Simulation summary

We ran PBEsol ΔSCF on r2SCAN+rVV10 geometries on a C atom (bonded to 3 H and C; C-C 1.49 Å) of intact adsorbed acetone on clean α-Al₂O₃(0001) (coverage 0.73 per nm²) (remark: not checked against measurements; less sure, as electrons probably drifted into a level that the hole pulls down) and found that its core-level C 1s binding-energy shift (relative to C bonded to 3 H and C in gaseous acetone) is 0.53 eV.
When BCl₃ on a-HfO₂ with 6.7 F per nm² (coverage 0.84 per nm², intact) is calculated with RPBE-D3//r2SCAN+rVV10 (remark: not checked against measurements; one small patch, and a learned potential made the glass; the surface is metastable, as it has a lower form), the binding energy to the surface (negative if bound) is -0.97 eV.
When a Ga atom (neighbours O at 1.81, 1.81 and 1.81 Å; nearest metal Ga at 2.73 Å; 1.76 Å from the defect) at an O vacancy (charge +1; the missing O was bonded to 2 Ga and 1 Zn; nearest metals Ga at 1.6 Å, Ga at 1.8 Å, Zn at 2.5 Å, Ga at 3.4 Å and Zn at 3.5 Å) in non-crystalline In–Ga–Zn oxide with [In]:[Ga]:[Zn] = 1:3:6 is calculated with r2SCAN (remark: a learned potential made the glass; this form is never the stable one in HSE06), the N_s↑ − N_s↓ in the atom's PAW sphere is 0.026 electrons, the p spin population ρ_p inside the atom's PAW sphere is 0.073 electrons and the d-orbital spin population in the atom's PAW sphere is 0.016 electrons.
We ran ωB97X-D3(BJ) on the reactant complex of the gas-phase reaction CH3C(O)OH + Si(NH2)4 → NH3 + Si(NH2)3(OC(O)(CH3)) (singlet; second reactant: a molecular model of an amino group; surface modeled: silicon nitride) and found that its d(Si–O) for the bond formed by the reaction is 3.61 Å and its Si-O Mayer bond order (bond formed by the reaction) is 0.00.
When the reaction Ta(CH3)3Cl2* → Ta(CH3)3Cl* + Cl* on Si-terminated TaSi2(10-12) is calculated with rev-vdW-DF2 (remark: this method missed its lab check), the E_a from the adsorbed reactant is 0.24 eV and the transition-state energy relative to the gas-phase reactant is -1.01 eV.
We ran optB88-vdW//rev-vdW-DF2 on the reaction CHCHCC* → CHCCC* + H* on Al-terminated Al3Ta(110) (remark: not checked against measurements) and found that its reaction energy for separately adsorbed reactants and products is 1.27 eV.
We ran RPBE on an adsorbed iron cluster of 3 atoms on the clean Ti-terminated TiN(111) surface (lowest form found, unreacted with the surface) (remark: the same calculation in r2SCAN+rVV10 missed its lab check; the program warned about an electronic state; the slab's magnetism may be an artefact) and found that its binding energy per atom relative to isolated adatoms (positive = bound) is 0.24 eV, its energy to remove one atom from the cluster as an isolated adatom is 0.47 eV, its formation energy per atom with respect to bulk metal is 0.40 eV and its per-atom atomisation energy of the adsorbed cluster into gas-phase atoms, leaving the clean slab is 3.87 eV.
We ran PBEsol on HSE06 geometries on substitutional Cr on the Si site (CrSi) in low quartz (silicon dioxide) (charge 0, spin 1, about C2 symmetry) and found that its total net spin on chromium atoms is 1.72 electrons, its total net spin on oxygen atoms is 0.25 electrons and its total net spin on silicon atoms is 0.03 electrons.